Computed values

SCAN predicts that a two-dimensional structure of ordered Sn₀.₅Ge₀.₅Se (Pmc2₁) (layer count 3) has a directionally averaged hole effective mass (harmonic mean) of 0.256 m0.

DFT (PBE) gives AlScLa₂O₆ (R-3) a directionally averaged hole effective mass (harmonic mean) of 1.000 m0.

r2SCAN meta-GGA gives Al₃PAs₂ (I-4m2) a directionally averaged hole effective mass (harmonic mean) of 0.299 m0.

WC predicts that MgCaGe (F-43m) has a directionally averaged hole effective mass (harmonic mean) of 1.007 m0.

RPBE gives ScLaY₂Si₄O₁₄ (C2) (remark: doubtful) a directionally averaged hole effective mass (harmonic mean) of 2.660 m0.

DFT (PBEsol) predicts that ordered In₀.₅AlGa₀.₅O₃ (R3) (remark: doubtful) has a directionally averaged hole effective mass (harmonic mean) of 2.012 m0.

rev-vdW-DF2 gives Mo2SeTe3 (Pmn21) a directionally averaged hole effective mass (harmonic mean) of 1.471 m0.

DFT (PBE) predicts that ScInGaN3 (P3m1) has a directionally averaged hole effective mass (harmonic mean) of 0.649 m0.

revPBE+D3 gives a two-dimensional structure of ordered InTe₀.₅Se₀.₅ (R3m) (layer count 2) a directionally averaged hole effective mass (harmonic mean) of 1.509 m0.

DFT (PBEsol) gives PbSnCa₄O₈ (P2/m) (remark: doubtful) a directionally averaged hole effective mass (harmonic mean) of 2.314 m0.

DFT (PBE) gives AlGaSiO₅ (Pc) a directionally averaged hole effective mass (harmonic mean) of 2.442 m0.

DFT (PBE) predicts that AsTaO₄ (Pnna) (remark: doubtful) has a directionally averaged hole effective mass (harmonic mean) of 5.918 m0.